Sc4SeTe2 (R-3m), -1% isotropic strain within the (11-20) plane | PBEsol | cell parameter a: 3.802 Å | c-axis length: 38.62 Å | mass density: 5.250 g cm⁻³ | ⟨dNN⟩: 2.784 Å | shortest Se–X distance (X in the first shell): 2.658 Å | d_max from Se to its first coordination shell: 2.677 Å